Crystal, Space group, Case, Functional, Remark, Result
Na3RhF6, P21/c, (011) surface, r2SCAN+rVV10, -, surface energy γ 0.65 J/m²
crystal of germanium grown at 900 °C with gallium impurities at a density of 10^16.7 cm⁻³, -, -, VASP (PBEsol with hybrid band edges), "in holes, at the solubility limit", log10 of the doping limit in cm⁻³ 20.67
YAgPo2, P-421m, -, HSE06 hybrid DFT, -, "calculated smallest direct band-gap energy Eg,dir 0.96 eV"
AlOF, "Pmn2₁, orthorhombic", -, r2SCAN meta-GGA, -, formation energy -3.47 eV atom⁻¹
CrCuO₄, "Cmcm, orthorhombic", neutral oxygen vacancy, r2SCAN+U, -, ΔM_tot per vacancy 0.82 μ_B
Sc₂S₃, "R3̄c, rhombohedral", -, r2SCAN meta-GGA, -, net magnetic moment μ 0.00 μB/atom
Si-polar (111) surface of zinc-blende SiC with CN at two-thirds of the sites and antimony at the rest, -, -, our DFT code (LDA), -, grafting energy E_graft 0.348 eV per site; ionisation potential Ip 9.33 eV; χ 8.01 eV
Al₄Zr₅, "P6₃/mcm, hexagonal", (0001) slab, r2SCAN meta-GGA, -, surface energy γ 1.93 J/m²
AlTl₂LiF₆, "Fm3̄m, cubic", -, r2SCAN+rVV10, -, "calculated smallest direct band-gap energy Eg,dir 4.78 eV"
ThCaAsI₃, "P2₁/m, monoclinic", (001) slab, r2SCAN+rVV10, -, IP 5.83 eV
Na9Li19Si7O28, P1, -, r2SCAN meta-GGA, -, mass density 2.51 g cm⁻³; formation energy with respect to competing phases 38 meV per atom; atomisation energy per atom 4.86 eV atom⁻¹
KVO₄H₂, "Fdd2, orthorhombic", -, r2SCAN meta-GGA, -, EST (electron) 1.40 eV; self-trapped electron level depth 3.50 eV; V-site electron polaron level below the conduction band edge 3.50 eV
LaIrZnSnGe, P4/nmm, -, r2SCAN meta-GGA, -, net magnetic moment μ 0.00 μB/atom
ThCu₂Ba₂Te₅, "C2/m, monoclinic", -, HSE06 hybrid DFT, -, "calculated smallest direct band-gap energy Eg,dir 0.89 eV"
Ni₄ThY, "P4/nmm, tetragonal", -, r2SCAN meta-GGA, -, cell volume per atom 17.0 Å3/atom
"SnSe:Na (N_Na = 10^19.3 cm⁻³, T_growth = 300 °C, anion share = 1)", -, -, VASP (PBEsol with hybrid band edges), "in holes, at the solubility limit", log10 of the doping limit in cm⁻³ 19.42
4H-SiC grown at T = 2200 °C with anion share 1 and doped with Al to 10^18.8 cm^-3, -, -, VASP (PBEsol with hybrid band edges), -, log10 of the free hole concentration p in cm⁻³ 16.46; acceptor level EA 0.354 eV; compensating charge density (log10 of the value in cm⁻³) 15.35; supersaturation (μ − μ_sat) -1.26 eV
Li2Zn2(CO3)3, R32, "ion: Li, by: vacancy, directions: 1", "r2SCAN (on a learned potential's structures, which DFT didn't relax again where its forces were small, with any size correction from that potential's own relaxations)", -, migration barrier for vacancy-mediated Li diffusion 0.03 eV
Zr₃Si₅/Si interface with 1/3 ML Al in plane 2 and a doping concentration of 3 × 10²⁰ cm⁻³, -, -, our DFT code (PBE), -, "electron injection barrier 0.183 eV; work of separation (WoS) 2.50 J/m²; depth of EF in the slab's own bands 0.00 eV; log₁₀ ρc,p -8.70 Ω cm²"
Pb₂O₅Se, "C2/m, monoclinic", -, r2SCAN meta-GGA, -, cell volume per atom 16.6 Å3/atom
Li₄NaH₅, "I4/m, tetragonal", -, r2SCAN meta-GGA, -, hydrogenic donor binding energy 24.63 meV; donor Bohr radius 14.1 angstrom; static dielectric constant for point-charge screening 20.1
AgRh₆Ge₃Sb, "P6̄m2, hexagonal", -, DFT (PBE), -, formation energy -0.39 eV atom⁻¹
"In2O3: In2O3 with 3 O removed, in charge state +2, structure 07cae1", -, -, our DFT code (PBEsol), -, net change in energy since the start -0.07 eV
Os(0001) surface under +1% strain at 25 °C and 10 Pa, -, -, our DFT code (PBE), counted from water less hydrogen, energy of oxygen in the adsorbed state -0.13 eV
NbCsO₃, "R3̄, rhombohedral", -, r2SCAN+rVV10, -, mass density 5.21 g cm⁻³; formation energy with respect to competing phases 32 meV per atom; atomisation energy per atom 5.96 eV atom⁻¹
Ga₂Pd₃La, "P6/mmm, hexagonal", (101̄1) slab, r2SCAN meta-GGA, -, surface energy γ 1.21 J/m²
KSO₃Cl, "P2₁/m, monoclinic", -, HSE06 hybrid DFT, -, "calculated smallest direct band-gap energy Eg,dir 6.30 eV"
Cu₄YLa, "Immm, orthorhombic", -, r2SCAN meta-GGA, -, formation energy -0.21 eV atom⁻¹
GaScS₃, "Cmc2₁, orthorhombic", (010) slab, r2SCAN+rVV10, -, semilocal IP 6.77 eV; semi-local DFT electron affinity (EA) 4.81 eV
Al₃BeAs₃I₂, "C222₁, orthorhombic", -, HSE06+D3, -, "calculated smallest direct band-gap energy Eg,dir 2.55 eV; mass density 4.23 g cm⁻³; formation energy with respect to competing phases 31 meV per atom"
CaCu5-type Cu₅La, -, -, r2SCAN meta-GGA, -, mass density 8.15 g cm⁻³; formation energy with respect to competing phases -17 meV per atom; atomisation energy per atom 4.04 eV atom⁻¹; DOS(EF) 0.63 per eV per atom
SnTl₂Cl₄F₂, "C2/m, monoclinic", -, HSE06 hybrid DFT, -, "calculated smallest direct band-gap energy Eg,dir 4.59 eV"